Computed values

| crystal | space group | case | theory | result |
|---|---|---|---|---|
| LiVOsSn | F-43m | constrained to the LiNbOsSn lattice | PET-OMAD-S (machine-learned potential) | shear modulus (VRH average) 26.33 GPa; Hill-averaged Young's modulus 73.68 GPa; stiffness matrix element C11 161.3 GPa; stiffness matrix element C12 102.5 GPa; stiffness matrix element C44 24.47 GPa; Voigt-Reuss-Hill Poisson ratio ν_VRH 0.399 |
| MnFe3N4 | Pc | - | MACE-MPA-0 (machine-learned potential) | shear modulus (VRH average) 14.76 GPa; Hill-averaged Young's modulus 41.74 GPa; maximum zone-centre phonon frequency ω_max of the modelled cell 425.6 1/cm; ΔE relative to the I-42m configuration -5.761 meV/atom; Voigt-Reuss-Hill Poisson ratio ν_VRH 0.414; longitudinal sound speed in the polycrystalline material 4.070 km/s |